First-principles data

tetragonal As2 Ba1 Cu1 Ru1 (space group I4̄m2, #119)
functional: GGA-PBE
unit-cell parameter a: 4.135 Å
c-axis length: 12.68 Å
crystal density: 6.922 g/cc
mean NN distance: 2.657 Å
shortest nearest-neighbor distance: 2.457 Å

rhombohedral Hf3 N8 Si3 (space group R3, #146), In atom occupying a Si lattice site (In_Si), 1 out of 6
functional: GGA-PBEsol
unit-cell parameter a: 9.788 Å
c-axis length: 6.277 Å
avg. dopant–NN distance (4 neighbors): 2.203 Å
relative change in volume per atom: 1.749 %

tetragonal ordered MgS₀.₅Se₀.₅ (space group P4̄m2, #115), As atom occupying a Se lattice site (As_Se), 1 out of 8
functional: r²SCAN
unit-cell parameter a: 4.078 Å
c-axis length: 5.872 Å
avg. dopant–NN distance (4 neighbors): 2.591 Å
relative change in volume per atom: 0.404 %

WSi2, (001) film, about 8 Å thick
functional: GGA-PBE
unit-cell parameter a: 3.231 Å
mean NN distance: 2.563 Å
out-of-plane distance between the outermost atoms: 6.401 Å

trigonal Mo1 S2 Se6 W3 (space group P3m1, #156)
functional: PBE+D3(BJ)
unit-cell parameter a: 3.247 Å
c-axis length: 25.21 Å

tetragonal Fe6 Ni1 Pt1 (space group P4/mmm, #123)
functional: GGA-PBEsol
unit-cell parameter a: 3.908 Å
c-axis length: 6.184 Å

cubic perovskite RbVF₃, W atom occupying a vanadium lattice site (W_V), 1 out of 8
functional: GGA-PBEsol
unit-cell parameter a: 4.170 Å
avg. dopant–NN distance (6 neighbors): 2.106 Å
relative change in volume per atom: 1.565 %

orthorhombic ordered In₀.₅Al₀.₅N (space group Pmn2₁, #31), O atom occupying a N lattice site (O_N) (next to 3 Al and 1 In), doped with 6.25% oxygen
functional: r²SCAN
unit-cell parameter a: 3.294 Å
length of lattice vector b: 5.903 Å
c-axis length: 5.287 Å
avg. dopant–NN distance (4 neighbors): 2.079 Å
relative change in volume per atom: 0.792 %

hexagonal tantalum nitride (space group P6₃/mmc, #194), S atom occupying a N lattice site (S_N), doped with 6.25% sulfur
functional: GGA-PBE
unit-cell parameter a: 2.962 Å
c-axis length: 11.84 Å
avg. dopant–NN distance (6 neighbors): 2.377 Å
relative change in volume per atom: 2.694 %

InN (space group F-43m), Sn substituting for In, 1 in 16
functional: GGA-PBEsol
unit-cell parameter a: 4.994 Å
avg. dopant–NN distance (4 neighbors): 2.096 Å
relative change in volume per atom: 0.286 %

orthorhombic As3 Ga1 In3 Sb1 (space group Pmm2, #25), in-plane biaxial strain of +1%, (001)-oriented, i.e. {001} in the tetragonal setting
functional: GGA-PBEsol
unit-cell parameter a: 4.340 Å
length of lattice vector b: 4.367 Å
c-axis length: 12.03 Å

Ni3Fe (space group I4/mmm), Pt substituting for Ni (site 1 of 2), 1 in 24
functional: GGA-PBEsol
unit-cell parameter a: 3.507 Å
c-axis length: 7.004 Å
avg. dopant–NN distance (12 neighbors): 2.528 Å
relative change in volume per atom: 1.649 %

AgSi4 (space group Fmmm)
functional: GGA-PBEsol
unit-cell parameter a: 4.934 Å
length of lattice vector b: 6.081 Å
c-axis length: 11.55 Å
crystal density: 4.222 g/cc
mean NN distance: 2.405 Å
shortest nearest-neighbor distance: 2.372 Å

orthorhombic TiNiSi (space group Pnma), Ga substituting for Si, 25% Ga
functional: GGA-PBEsol
unit-cell parameter a: 6.121 Å
length of lattice vector b: 3.639 Å
c-axis length: 7.016 Å
avg. dopant–NN distance (9 neighbors): 2.508 Å
relative change in volume per atom: 1.718 %

rhombohedral ordered GaP₀.₅As₀.₅ (space group R3m, #160)
functional: LDA
unit-cell parameter a: 3.888 Å
c-axis length: 38.06 Å

cubic perovskite barium zirconate, Hf atom occupying a Zr lattice site (Hf_Zr), 1 out of 8
functional: LDA
unit-cell parameter a: 4.157 Å
avg. dopant–NN distance (6 neighbors): 2.066 Å
relative change in volume per atom: -0.297 %

monoclinic Cu1 Ni2 Ru2 (space group C2/m, #12)
functional: GGA-PBEsol
unit-cell parameter a: 8.569 Å
length of lattice vector b: 2.581 Å
c-axis length: 6.247 Å
crystal density: 10.70 g/cc
mean NN distance: 2.489 Å
β (conventional cell): 120.6 °

tetragonal C1 Cr2 N1 Nb2 (space group P4mm, #99), W atom occupying a Nb lattice site (W_Nb) (next to 4 C and 1 N), 1 out of 8
functional: r²SCAN
unit-cell parameter a: 3.032 Å
c-axis length: 7.312 Å
avg. dopant–NN distance (5 neighbors): 2.179 Å
relative change in volume per atom: -0.766 %

vacancy-ordered double perovskite rubidium hexachloroplatinate
functional: GGA-PBEsol
unit-cell parameter a: 9.884 Å
expt.: a = 9.88 Å (K2PtCl6 type)

monoclinic La2 Lu1 O6 Y1 (space group Cm, #8)
functional: GGA-PBE
unit-cell parameter a: 13.64 Å
length of lattice vector b: 3.814 Å
c-axis length: 6.519 Å
crystal density: 7.067 g/cc
mean NN distance: 2.294 Å
β (conventional cell): 117.9 °

trigonal Mo1 Nb1 S1 Se3 (space group P3m1, #156), As atom occupying a S lattice site (As_S) (next to 3 Nb), 1 out of 6
functional: r2SCAN+D3(BJ)
unit-cell parameter a: 3.351 Å
c-axis length: 25.55 Å
avg. dopant–NN distance (3 neighbors): 2.549 Å
relative change in volume per atom: 0.568 %

trigonal Co3 Fe3 Ni1 Pd2 (space group P31m, #157)
functional: GGA-PBEsol
unit-cell parameter a: 4.435 Å
c-axis length: 6.229 Å
crystal density: 9.636 g/cc
mean NN distance: 2.490 Å
shortest nearest-neighbor distance: 2.454 Å

monoclinic Al1 N4 Sc2 Y1 (space group C2, #5), Ge atom occupying an Al lattice site (Ge_Al) (site 2 of 2), doped with 16.7% germanium
functional: GGA-PBEsol
remark: doubtful: the cells may differ in a second way, such as a distortion that only some of them made, so their differences needn't come from the stated change
unit-cell parameter a: 6.310 Å
length of lattice vector b: 12.62 Å
c-axis length: 5.558 Å
relative change in volume per atom: 0.263 %

NiFe, (001) film, about 8 Å thick ({311} on the underlying cubic axes)
functional: GGA-PBEsol
unit-cell parameter a: 2.477 Å
length of lattice vector b: 8.197 Å
mean NN distance: 2.377 Å
out-of-plane distance between the outermost atoms: 7.135 Å